Calculated properties

Calculations on W5Sb4 in I4/m, No. 87 with r²SCAN yield a real dielectric function ε_1(633 nm) of 5.7 and an imaginary permittivity ε″ at 633 nm of 16.
Calculations on Y3Mg3AgZn2 in P-62m, No. 189 with r²SCAN yield a real dielectric function ε_1(633 nm) of -14 and an imaginary permittivity ε″ at 633 nm of 20.
Calculations on CaFe2Al2B in P4/mmm with r²SCAN yield a real dielectric function ε_1(633 nm) of 2.6 and an imaginary permittivity ε″ at 633 nm of 13.
Calculations on Ca4PdAg3 in P4/mmm, No. 123 with r²SCAN yield a real dielectric function ε_1(633 nm) of -10 and an imaginary permittivity ε″ at 633 nm of 7.6.
With r²SCAN, we obtain for Ca4Cu3Al in Pmm2, No. 25 a real dielectric function ε_1(633 nm) of -9.3 and an imaginary permittivity ε″ at 633 nm of 8.7.
Calculations on Ti5Ru6Sn in Immm, No. 71 with r²SCAN yield a real dielectric function ε_1(633 nm) of 23 and an imaginary permittivity ε″ at 633 nm of 32.
Calculations on Y3Zn2In9 in Immm, No. 71 with r²SCAN yield a real dielectric function ε_1(633 nm) of -8.1 and an imaginary permittivity ε″ at 633 nm of 30.
Calculations on YNi3Rh2 in Cmmm, No. 65 with r²SCAN yield a real dielectric function ε_1(633 nm) of -11 and an imaginary permittivity ε″ at 633 nm of 26.
Calculations on Y3CuAu2Cd2In in Amm2, No. 38 with r²SCAN yield a real dielectric function ε_1(633 nm) of -5.3 and an imaginary permittivity ε″ at 633 nm of 20.
Calculations on ScTiCo in P-62m with r²SCAN yield a real dielectric function ε_1(633 nm) of 7.5 and an imaginary permittivity ε″ at 633 nm of 19.
With r²SCAN, we obtain for TiAu9 in C2/m a real dielectric function ε_1(633 nm) of -16 and an imaginary permittivity ε″ at 633 nm of 32.
With r²SCAN, we obtain for Nb4InC3 in P63/mmc, No. 194 a real dielectric function ε_1(633 nm) of 14 and an imaginary permittivity ε″ at 633 nm of 32.
With r²SCAN, we obtain for Ba2LaAg2TaO8 in P4/mmm, No. 123 a real dielectric function ε_1(633 nm) of 1.9 and an imaginary permittivity ε″ at 633 nm of 1.2.
Calculations on FeAu5 in P-62m with r²SCAN yield a real dielectric function ε_1(633 nm) of -10 and an imaginary permittivity ε″ at 633 nm of 15.
With r²SCAN, we obtain for BaCu4Si2 in Cmmm, No. 65 a real dielectric function ε_1(633 nm) of -2.0 and an imaginary permittivity ε″ at 633 nm of 15.
With r²SCAN, we obtain for Sr2Ga3Si in P-6m2, No. 187 a real dielectric function ε_1(633 nm) of 7.3 and an imaginary permittivity ε″ at 633 nm of 8.7.
Calculations on Mg3Ni6Ga2 in Im-3m, No. 229 with r²SCAN yield a real dielectric function ε_1(633 nm) of -7.4 and an imaginary permittivity ε″ at 633 nm of 18.
Calculations on Ti2Co2Zn in P4/mbm, No. 127 with r²SCAN yield a real dielectric function ε_1(633 nm) of 3.8 and an imaginary permittivity ε″ at 633 nm of 27.
Calculations on Sr2CeIrO6 in P21/c, No. 14 with r²SCAN yield a real dielectric function ε_1(633 nm) of 3.7 and an imaginary permittivity ε″ at 633 nm of 4.0.
Calculations on TaNbW in C2/m, No. 12 with r²SCAN yield a real dielectric function ε_1(633 nm) of -0.32 and an imaginary permittivity ε″ at 633 nm of 22.
With r²SCAN, we obtain for WMnIr2 in P4/mmm, No. 123 a real dielectric function ε_1(633 nm) of 15 and an imaginary permittivity ε″ at 633 nm of 40.
Calculations on La3Mg3PdAu2 in P-62m, No. 189 with r²SCAN yield a real dielectric function ε_1(633 nm) of -7.1 and an imaginary permittivity ε″ at 633 nm of 14.
Calculations on NbRh3In2 in P4/mmm, No. 123 with r²SCAN yield a real dielectric function ε_1(633 nm) of -1.5 and an imaginary permittivity ε″ at 633 nm of 24.
Calculations on Ba3Cu2Sb4 in C2/m, No. 12 with r2SCAN+rVV10 yield a real dielectric function ε_1(633 nm) of 9.9 and an imaginary permittivity ε″ at 633 nm of 7.9.